Computed values

Task: estimate the HSE06 on r²SCAN+rVV10 geometries result for polar orthorhombic (Pca21) ZrO2 with Sr on 3.12% of the cation sites and compensating vacancies on 1.56% of the O sites ((001) film at 0% biaxial strain, one quasi-random Zr31SrO63 cell, uniform polarization reversal with the polar and spacer layers swapping roles) (remark: not checked against measurements).
Answer: polarisation switching barrier 42.9 meV per formula unit

Task: estimate the DFT-LDA result for wurtzite GaN with Y on 16.7% of the cation sites ((0001) film at -2% biaxial strain, one quasi-random Ga40Y8N48 cell, uniform polarization reversal through the layered hexagonal structure) (remark: not checked against measurements).
Answer: polarisation switching barrier 527.3 meV per formula unit and energy difference between the reversed and initial states at fixed dopant positions 4.3 meV per formula unit

Task: estimate the r²SCAN+rVV10 result for Pca2_1 ZrO₂:(Y,Si) with 6.25% Y and 3.12% Si on the cation sublattice and 1.56% charge-compensating V_O on the O sublattice (0 GPa, one Zr₂₉Y₂SiO₆₃ quasirandom supercell, spatially uniform +P to −P switching, tetragonal pathway) (remark: not checked against measurements).
Answer: polarisation switching barrier 40.4 meV per formula unit, energy difference between the reversed and initial states at fixed dopant positions 38.5 meV per formula unit and ferroelectric polarization Ps along c, half of the total reversal 2P_s 41.4 μC/cm2

Task: estimate the DFT (r2SCAN) result for wurtzite GaN alloyed with Zn and Si at 16.7% and 16.7% of the cation sites, respectively (zero stress, one Ga₃₂Zn₈Si₈N₄₈ SQS supercell, coherent switching path through the planar layered-hexagonal structure) (remark: not checked against measurements).
Answer: polarisation switching barrier 489.8 meV per formula unit, energy difference between the reversed and initial states at fixed dopant positions 1.8 meV per formula unit and ferroelectric polarization Ps along c, half of the total reversal 2P_s 136.5 μC/cm2

Q: What does DFT-LDA give for polar o-HfO₂ with 6.25% of the cations replaced by Si (+1% biaxially strained (001) film, disorder represented by a single Hf₃₀Si₂O₆₄ SQS, concerted polarization flip along the tetragonal pathway) (remark: not checked against measurements; the polar phase is strongly distorted; the tetragonal structure is distorted)?
A: The polarisation switching barrier is 33.1 meV per formula unit, the energy difference between the reversed and initial states at fixed dopant positions is 13.3 meV per formula unit and the ferroelectric polarization Ps along c, half of the total reversal 2P_s is 40.7 μC/cm2.

Task: estimate the HSE06 on r²SCAN+rVV10 geometries result for cation–anion codoped Pca2₁ Hf₀.₅Zr₀.₅O₂ (Ga on 3.12% of cation sites, F on 1.56% of anion sites) (zero stress, single Zr₁₆Hf₁₅GaO₆₃F SQS, lowest-energy unconstrained switching path found, 32 f.u. reversed) (remark: not checked against measurements; its saddle is one of uniform reversal).
Answer: polarisation switching barrier 47.5 meV per formula unit

Q: What does DFT-LDA give for wurtzite AlN alloyed with Mg and Zr at 12.5% and 12.5% of the cation sites, respectively (zero stress, single Al₃₆Mg₆Zr₆N₄₈ SQS, lowest-energy unconstrained switching path found, 48 f.u. reversed) (remark: not checked against measurements)?
A: The polarisation switching barrier is 66.1 meV per formula unit.

Task: estimate the r²SCAN+rVV10 result for Pca2_1 Hf₀.₅Zr₀.₅O₂:(Y,Ga) with 3.12% Y and 3.12% Ga on the cation sublattice and 1.56% charge-compensating V_O on the O sublattice (zero stress, single Hf₁₅Zr₁₅YGaO₆₃ SQS cell, homogeneous polarization switching with polar and spacer layers interchanged) (remark: not checked against measurements; the band's highest image may be no saddle; another path to the same state is lower).
Answer: polarisation switching barrier 101.7 meV per formula unit

Task: estimate the DFT-LDA result for polar orthorhombic (Pca21) Hf0.5Zr0.5O2 with Ge on 6.25% of the cation sites ((001) film at +1% biaxial strain, one quasi-random Hf15Zr15Ge2O64 cell, uniform polarization reversal through the tetragonal structure) (remark: not checked against measurements; the tetragonal structure is distorted).
Answer: polarisation switching barrier 34.0 meV per formula unit, energy difference between the reversed and initial states at fixed dopant positions 8.7 meV per formula unit and ferroelectric polarization Ps along c, half of the total reversal 2P_s 45.5 μC/cm2

Q: What does DFT (PBEsol) give for Pca2_1 Hf₀.₅Zr₀.₅O₂:(La,Ti) with 6.25% La and 3.12% Ti on the cation sublattice and 1.56% charge-compensating V_O on the O sublattice (zero stress, single Zr₁₅Hf₁₄La₂TiO₆₃ SQS cell, homogeneous polarization switching with polar and spacer layers interchanged) (remark: not checked against measurements)?
A: The polarisation switching barrier is 34.9 meV per formula unit, the energy difference between the reversed and initial states at fixed dopant positions is 2.3 meV per formula unit and the ferroelectric polarization Ps along c, half of the total reversal 2P_s is 48.1 μC/cm2.

Q: What does r²SCAN+rVV10 give for wurtzite AlN with Mg on 4.17% of the cation sites and Zr on 4.17% of the cation sites (stress-free, one quasi-random Al44Mg2Zr2N48 cell, lowest unconstrained path found for polarization reversal in 48 formula units) (remark: not checked against measurements)?
A: The polarisation switching barrier is 85.9 meV per formula unit.

Q: What does DFT-LDA give for polar orthorhombic Hf₀.₅Zr₀.₅O₂ (space group 29) with cation-site Sc at 6.25% and compensating O vacancies on 1.56% of the O sublattice (zero pressure, single Hf₁₅Zr₁₅Sc₂O₆₃ SQS realization, uniform (no nucleation or domain walls) switching via Pbcm with through-plane O displacement past the cations) (remark: not checked against measurements)?
A: The polarisation switching barrier is 148.0 meV per formula unit, the energy difference between the reversed and initial states at fixed dopant positions is 2.3 meV per formula unit and the ferroelectric polarization Ps along c, half of the total reversal 2P_s is 66.6 μC/cm2.

Q: What does HSE06 on r²SCAN+rVV10 geometries give for Ge-doped, O-deficient polar orthorhombic Pca2_1 Hf₀.₅Zr₀.₅O₂ with Ge on 6.25% of cation sites and uncompensated vacancies on 1.56% of O sites (0 GPa, one Hf₁₅Zr₁₅Ge₂O₆₃ quasirandom supercell, spatially uniform +P to −P switching, tetragonal pathway) (remark: not checked against measurements; the tetragonal structure is distorted)?
A: The polarisation switching barrier is 34.1 meV per formula unit.

Q: What does DFT (PBEsol) give for GaN (wurtzite), Gd content 25% of cation sites (zero stress, single Ga₃₆Gd₁₂N₄₈ SQS, lowest-energy unconstrained switching path found, 48 f.u. reversed) (remark: not checked against measurements)?
A: The polarisation switching barrier is 82.6 meV per formula unit.

Q: What does DFT-LDA give for polar orthorhombic Hf₀.₅Zr₀.₅O₂ (space group 29) with cation-site Sc at 6.25% and compensating O vacancies on 1.56% of the O sublattice ((111) film, -1% biaxial strain, Hf₁₅Zr₁₅Sc₂O₆₃ SQS cell, homogeneous polarization switching via Pbcm with O crossing the cation planes) (remark: not checked against measurements)?
A: The polarisation switching barrier is 143.7 meV per formula unit, the energy difference between the reversed and initial states at fixed dopant positions is 5.6 meV per formula unit and the ferroelectric polarization Ps along c, half of the total reversal 2P_s is 65.9 μC/cm2.

Q: What does DFT (r2SCAN) give for the polar o-phase of Hf₀.₅Zr₀.₅O₂ (Pca2₁) ((111) epitaxial film, biaxial strain of +2%, alloy modelled by one Hf₁₆Zr₁₆O₆₄ SQS, spatially uniform switching where the spacer layers turn polar and the polar layers turn into spacers) (remark: not checked against measurements; another path to the same state is lower)?
A: The polarisation switching barrier is 47.2 meV per formula unit.